First-principles data

Si on C's site near the interface of nitrided SiO2 on the polar faces of 4H-SiC, 0.7 Å into the 4H-SiC from interface 1, the Si face, (0001), of 4H-SiC against nitrided SiO2, at a site bonded to 4 Si by DFT-HSE06 (remark: one site in one model) → total spin magnetisation in charge state +1 1 μ_B, Si–C bond length, the shortest bond of the Si atom, in charge state +1 1.873 Å, IAO-based partial atomic charge on Si at total charge +1 0.84 e, Hirshfeld spin moment of the Si atom carrying the most spin, charge state +1 0.61 μ_B